- rhombohedral lanthanum aluminum oxide [R-3c], La-site Zr: HSE06 hybrid DFT distance from the Zr atom to its nearest neighbour, O (charge +1) 2.23 Å, displacement of the Zr atom from the lattice site (charge +1) 0.32 Å, distance from the Zr atom to its nearest neighbour, O (charge 0) 2.24 Å, displacement of the Zr atom from the lattice site (charge 0) 0.63 Å, distance from the Zr atom to its nearest neighbour, O (charge -1) 2.24 Å, displacement of the Zr atom from the lattice site (charge -1) 0.74 Å